Calculated properties

BeS$_{2}$Zn in Pmc2$_{1}$ was studied in derived from a search for surface states (r2SCAN) (remark: may differ on a face or cut of like energy), where its surface-to-bulk band gap ratio (semilocal DFT) equals 97 %.
ClMgSbSr in P4/nmm was studied in derived from a search for surface states (r2SCAN+rVV10) (remark: may differ on a face or cut of like energy), where its surface-to-bulk band gap ratio (semilocal DFT) equals 91 %.